Compound & System & Theory & Remark & Result \\
\hline
addition channel of the gas-phase RuOF$_4$ + N$_2$H$_4$ reaction leading to Ru(NH$_2$NH)(OH)F$_4$ & - & PW6B95-D3(BJ)//ωB97X-D3(BJ) & not checked against measurements; spin-contaminated & reaction enthalpy at 298 K -205.8 kJ/mol \\
homogeneous gas reaction in which WH$_3$Br$_2$ and AlH$_3$ swap ligands to yield WH$_4$Br and AlH$_2$Br & - & PW6B95-D3(BJ)//ωB97X-D3(BJ) & not checked against measurements; strong spin-orbit coupling is left out & reaction enthalpy at 298 K 0.6 kJ/mol \\
the gas-phase ligand exchange ScHCl2 + AlH3 → ScH2Cl + AlH2Cl & - & PBE0-D3(BJ)//ωB97X-D3(BJ) & not checked against measurements & reaction enthalpy at 298 K 65.9 kJ/mol \\
gas-phase abstraction Ru(C2H5)Cp(CO)2 + F → Ru(C2H4)Cp(CO)2 + HF & - & PW6B95-D3(BJ)//ωB97X-D3(BJ) & the same calculation in ωB97M-V missed its lab check on transition metals' reaction enthalpies & reaction enthalpy at 298 K -186.6 kJ/mol \\
homogeneous gas reaction in which PtH(CH$_3$)(CO)$_2$ and SiH$_4$ swap ligands to yield PtH$_2$(CO)$_2$ and SiH$_3$CH$_3$ & - & PW6B95-D3(BJ)//ωB97X-D3(BJ) & not checked against measurements & reaction enthalpy at 298 K -48.0 kJ/mol \\
the gas-phase insertion TiI4 + SiHCl → Ti(SiHClI)I3 & - & CCSD(T)//ωB97X-D3(BJ) & the same calculation in ωB97M-V missed its lab check on transition metals' reaction enthalpies & reaction enthalpy at 298 K -115.0 kJ/mol \\
homogeneous gas-phase protolytic reaction between SiBr$_3$I and HI producing SiBr$_2$I$_2$ and HBr & - & CCSD(T)//ωB97X-D3(BJ) & - & reaction enthalpy at 298 K 8.9 kJ/mol \\
insertion RhCl3(g) + SiF2(g) → Rh(SiClF2)Cl2(g) & - & PBE0-D3(BJ)//ωB97X-D3(BJ) & the same calculation in ωB97M-V missed its lab check on transition metals' reaction enthalpies; a ground state's spin is unsure & reaction enthalpy at 298 K -327.4 kJ/mol \\
insertion WBr5(g) + GeH2(g) → W(GeH2Br)Br4(g) & - & PW6B95-D3(BJ)//ωB97X-D3(BJ) & the same calculation in ωB97M-V missed its lab check on transition metals' reaction enthalpies; strong spin-orbit coupling is left out; the bond is only partly broken in the product & reaction enthalpy at 298 K -203.9 kJ/mol \\
homogeneous gas-phase protolytic reaction between BBr$_2$OCH$_3$ and CH$_3$OH producing BBr(OCH$_3$)$_2$ and HBr & - & PBE0-D3(BJ)//ωB97X-D3(BJ) & - & reaction enthalpy at 298 K -60.8 kJ/mol \\
homogeneous gas-phase protolytic reaction between SiCl(CH$_3$)$_3$ and HBr producing SiBrCl(CH$_3$)$_2$ and CH$_4$ & - & CCSD(T)//ωB97X-D3(BJ) & - & reaction enthalpy at 298 K -94.2 kJ/mol \\
vapor-phase conversion of TaBr$_5$ to Ta((CH$_3$)$_3$CNH)Br$_4$ by protonolysis with (CH$_3$)$_3$CNH$_2$ (byproduct HBr) & - & PW6B95-D3(BJ)//ωB97X-D3(BJ) & the same calculation in ωB97M-V missed its lab check on transition metals' reaction enthalpies & reaction enthalpy at 298 K 14.3 kJ/mol \\
the gas-phase silylation Pt(MeCp)(CH3)3 + Si2Cl6 → Pt(SiCl3)(MeCp)(CH3)2 + SiCl3CH3 & - & ωB97M-V//ωB97X-D3(BJ) & not checked against measurements & reaction enthalpy at 298 K -182.5 kJ/mol; Gibbs energy of reaction at 100 °C and 1 bar -181.8 kJ/mol; Gibbs energy of reaction at 200 °C and 1 bar -182.3 kJ/mol; Gibbs energy of reaction at 300 °C and 1 bar -183.0 kJ/mol; Gibbs energy of reaction at 400 °C and 1 bar -183.9 kJ/mol \\
gas-phase oxygen transfer NbHCp2 + N2O → NbH(O)Cp2 + N2 & - & r2SCAN-D4//ωB97X-D3(BJ) & the same calculation in ωB97M-V missed its lab check on transition metals' reaction enthalpies & reaction enthalpy at 298 K -391.6 kJ/mol \\
gas-phase silylation Mo((CH3)3CN)2Cl2 + Si2H6 → Mo((CH3)3CN)2(SiH3)Cl + SiH3Cl & - & PW6B95-D3(BJ)//ωB97X-D3(BJ) & not checked against measurements & reaction enthalpy at 298 K 8.0 kJ/mol \\
Sn(N(CH$_3$)$_2$)4(g) + N$_2$H$_4$(g) → Sn(N(CH$_3$)$_2$)3(NH$_2$NH)(g) + HN(CH$_3$)$_2$(g) & - & ωB97M-V//ωB97X-D3(BJ) & - & reaction enthalpy at 298 K 3.5 kJ/mol; Gibbs energy of reaction at 100 °C and 1 bar -8.5 kJ/mol; Gibbs energy of reaction at 200 °C and 1 bar -11.8 kJ/mol; Gibbs energy of reaction at 300 °C and 1 bar -15.1 kJ/mol; Gibbs energy of reaction at 400 °C and 1 bar -18.3 kJ/mol \\
the gas-phase silylation ScBr3 + SiHCl3 → Sc(SiCl3)Br2 + HBr & - & PBE0-D3(BJ)//ωB97X-D3(BJ) & not checked against measurements; an atom bridges the metal and another atom in the product & reaction enthalpy at 298 K 140.4 kJ/mol \\
gas-phase protolysis Al(CH3CH(CH3)O)(CH3)2 + CH3C(O)OH → Al(CH3C(O)O)(CH3)2 + CH3CH(CH3)OH & - & PBE0-D3(BJ)//ωB97X-D3(BJ) & - & reaction enthalpy at 298 K -75.0 kJ/mol \\
homogeneous gas-phase protolytic reaction between SiF$_2$(CH$_3$)$_2$ and HF producing SiF$_3$CH$_3$ and CH$_4$ & - & CCSD(T)//ωB97X-D3(BJ) & - & reaction enthalpy at 298 K -151.9 kJ/mol \\
InCp + PH$_3$ → In(PH$_2$) + CpH (gas phase) & - & ωB97M-V//ωB97X-D3(BJ) & - & reaction enthalpy at 298 K 104.4 kJ/mol; Gibbs energy of reaction at 100 °C and 1 bar 91.3 kJ/mol; Gibbs energy of reaction at 200 °C and 1 bar 87.7 kJ/mol; Gibbs energy of reaction at 300 °C and 1 bar 84.2 kJ/mol; Gibbs energy of reaction at 400 °C and 1 bar 80.6 kJ/mol \\
gas-phase reaction Hf(MeCp)2(CH3)2 + Si(NH2)4 → Hf(MeCp)(CH3)2(NH2) + Si(NH2)3(cyclo[C(CH3)CHCHCHCH]) & second reactant: a molecular model of an amino group; surface modeled: silicon nitride & ωB97M-V//ωB97X-D3(BJ) & not checked against measurements & reaction enthalpy at 298 K 155.1 kJ/mol; Gibbs energy of reaction at 100 °C and 1 bar 129.2 kJ/mol; Gibbs energy of reaction at 200 °C and 1 bar 122.9 kJ/mol; Gibbs energy of reaction at 300 °C and 1 bar 116.5 kJ/mol; Gibbs energy of reaction at 400 °C and 1 bar 110.1 kJ/mol \\
gas-phase oxidative addition of SiHCl$_3$ to Ru(C$_6$H$_6$) to form RuH(SiCl$_3$)(C$_6$H$_6$) & - & r2SCAN-D4//ωB97X-D3(BJ) (ωB97X-V for some structures) & the same calculation in ωB97M-V missed its lab check on transition metals' reaction enthalpies; an atom bridges the metal and another atom in the product & reaction enthalpy at 298 K -272.2 kJ/mol \\
homogeneous gas reaction in which Sn(CH$_3$)$_3$Cl and Al(CH$_3$)$_3$ swap ligands to yield Sn(CH$_3$)$_4$ and Al(CH$_3$)$_2$Cl & - & ωB97M-V//ωB97X-D3(BJ) & not checked against measurements & reaction enthalpy at 298 K -43.8 kJ/mol; Gibbs energy of reaction at 100 °C and 1 bar -41.3 kJ/mol; Gibbs energy of reaction at 200 °C and 1 bar -41.0 kJ/mol; Gibbs energy of reaction at 300 °C and 1 bar -40.6 kJ/mol; Gibbs energy of reaction at 400 °C and 1 bar -40.3 kJ/mol \\
gas-phase insertion reaction of SiHCl with AlF$_3$ giving Al(SiHClF)F$_2$ & - & r2SCAN-D4//ωB97X-D3(BJ) & - & reaction enthalpy at 298 K -163.7 kJ/mol \\